DFT results

## Co6PtNi2Al3 [C2/m], neutral Co vacancy (next to 4 Al, 4 Co, 3 Ni and 1 Pt), 24-atom cell
r2SCAN results
density of electronic states g(E) within roughly 0.4 eV on either side of the Fermi level: 0.707 states/eV per atom
spin polarisation of the electronic states near the Fermi level: -52.99 %
total spin magnetic moment of the cell: 21.09 Bohr magnetons
maximum spin magnetic moment on a single atom: 1.919 Bohr magnetons

## Pt7Cu5 [Pmm2]
r2SCAN+rVV10 results
density of electronic states g(E) within roughly 0.4 eV on either side of the Fermi level: 0.716 states/eV per atom

## V5Pd [C2/m], substitutional Pt impurity at the Pd site (Pt_{Pd}), 1 of 4 replaced
SOGGA results
density of electronic states g(E) within roughly 0.4 eV on either side of the Fermi level: 1.036 states/eV per atom

## MgZnPt6 [Fm-3m]
r2SCAN results
density of electronic states g(E) within roughly 0.4 eV on either side of the Fermi level: 0.739 states/eV per atom
energy of mixing ΔE_mix (reference states: MgPt3 and ZnPt3, both in space group Pm-3m): 2.624 meV per atom

## Ca3Hf2ZrAs6 [C2/m], neutral Ca vacancy (V_{Ca}) (site 1 of 2), 36-atom simulation cell
r2SCAN results
density of electronic states g(E) within roughly 0.4 eV on either side of the Fermi level: 0.205 states/eV per atom

## HfMoN [P3m1]
HSE06 results
density of electronic states g(E) within roughly 0.4 eV on either side of the Fermi level: 0.273 states/eV per atom

## Co2Pd7Ni5 [P3m1], Au substituting for Ni (site 5 of 5), 20% Au
optPBE-vdW results
density of electronic states g(E) within roughly 0.4 eV on either side of the Fermi level: 1.430 states/eV per atom
spin polarisation of the electronic states near the Fermi level: -58.46 %
total spin magnetic moment of the cell: 8.439 Bohr magnetons
maximum spin magnetic moment on a single atom: 1.985 Bohr magnetons

## Sc8PdCu2 [C2/m]
mBEEF results
density of electronic states g(E) within roughly 0.4 eV on either side of the Fermi level: 0.889 states/eV per atom

## Y6Li2Cu10Sn3Ge9 [P2], distant dopant pair
r2SCAN results
density of electronic states g(E) within roughly 0.4 eV on either side of the Fermi level: 0.306 states/eV per atom
E_int of the pair (< 0 for attraction): -0.079 eV

## Ba2Nb5O9 [P4/mmm], substitutional Sc impurity at the Nb site (Sc_{Nb}) (5-fold site), 1 of 10 replaced
HSE06 results
density of electronic states g(E) within roughly 0.4 eV on either side of the Fermi level: 0.155 states/eV per atom

## CaPt4Ga6 [P-6m2]
OFR2 results
density of electronic states g(E) within roughly 0.4 eV on either side of the Fermi level: 0.372 states/eV per atom

## LaCu6In6 [C2/m], substitutional Au impurity at the Cu site (Au_{Cu}) (site 1 of 2), 1 of 12 replaced
PBEsol results
density of electronic states g(E) within roughly 0.4 eV on either side of the Fermi level: 0.274 states/eV per atom

## BaMg2PtSi [I4mm]
r2SCAN+SOC results
density of electronic states g(E) within roughly 0.4 eV on either side of the Fermi level: 0.391 states/eV per atom

## Y3Au2Al [P4/mmm]
HSE12+SOC results
density of electronic states g(E) within roughly 0.4 eV on either side of the Fermi level: 0.383 states/eV per atom

## Nb2Ni3Si [R-3m], neutral Si-on-Ni antisite (Si_{Ni}), 24-atom simulation cell
r2SCAN results
density of electronic states g(E) within roughly 0.4 eV on either side of the Fermi level: 1.025 states/eV per atom

## V3Ag2 [I4/mmm], substitutional Fe impurity at the vanadium site (Fe_{V}) (8-fold site), 1 of 15 replaced
LDA results
density of electronic states g(E) within roughly 0.4 eV on either side of the Fermi level: 1.025 states/eV per atom